Computed values

WC predicts that Hf4RuRh (P4/mmm) has an enthalpy of formation of -0.56 eV per atom.
optB88-vdW+U predicts that TiMoIrO9 (P4mm) has a total magnetic moment per atom of 0.07 μB per atom.
SevenNet-0 (machine-learned potential) gives WMoCo3Al3 (Pmm2) (remark: without LO-TO splitting) a highest Γ-point phonon frequency of 375 1/cm.
BEEF-vdW gives Sc4TiMnCo6 (P-3m1) a total magnetic moment per atom of 0.25 μB per atom.
PET-MAD-S 1.6 (machine-learned potential) gives CsNaMgPb (Ama2) (remark: without LO-TO splitting) a highest Γ-point phonon frequency of 290 1/cm.
PBEsol gives LaGa2 (Fd-3m) a density of states within about 0.2 eV of the Fermi energy of 0.591 states/eV per atom, an isotropic shear modulus μ (Hill approximation) of 44.35 GPa, an E_VRH of 110.8 GPa, an elastic tensor component C11 of 144.0 GPa, an elastic tensor component C12 of 38.51 GPa and an elastic tensor component C44 of 39.49 GPa.
MACE-MPA-0 (machine-learned potential) gives MoO2 (Pa-3) (on the lattice of RuO2) a longitudinal sound speed in the polycrystalline material of 8.686 km s⁻¹, an aggregate shear-wave velocity V_S of 3.933 km s⁻¹ and a Debye temperature from elastic constants of 612.2 K.
PBEsol+DMFT gives NaNiTl2F6 (I4/mmm) a calculated bandgap energy of 0.00 eV.
LDA predicts that MgC2 (P42/mnm) (+1.6% biaxial strain in the (001) plane, other dimensions held) has a median photon energy hν for optical transitions of 6.386 eV, a strain-induced change in total energy of 4.946 meV/atom and a mean in-plane stress σ_∥ (positive = tensile) of 3.994 GPa.
PBEsol gives CdGa3 (Cmmm) (remark: doubtful: it relaxed to a cell whose proportions differ from the given one's by over 8%) a V/N of 18.7 Å³/atom.
PBEsol predicts that MgMn2Zn3S2Se4 (Cm) (on the lattice of MgZn3Cd2S2Se4) has a conduction-band effective mass of 0.11 m₀.
MS1 predicts that Ce2GeCl2 (P-3m1) (remark: doubtful: it includes the strain energy of another functional's geometry) has an enthalpy of formation of -1.66 eV per atom.
r2SCAN gives Mn3Pt7 (C2/m) (-1% axial strain in the [010] direction) a total magnetic moment per atom of 1.35 μB per atom.
WC predicts that In4NP2As (P3m1) has a V/N of 23.9 Å³/atom.
r2SCAN predicts that Nb3W4Mo (P4/mmm) (-1% axial strain in the [110] direction) has a density of states within about 0.2 eV of the Fermi energy of 0.461 states/eV per atom, a strain-induced change in total energy of 1.276 meV/atom and a tension-positive uniaxial stress of -2.468 GPa.
PET-OMat-S (machine-learned potential) predicts that V2CoPd9 (P4/mmm) has an isotropic shear modulus μ (Hill approximation) of 75.80 GPa, an E_VRH of 197.2 GPa, an elastic tensor component C11 of 232.1 GPa, an elastic tensor component C12 of 128.7 GPa, an elastic tensor component C13 of 134.2 GPa and an elastic tensor component C33 of 223.4 GPa.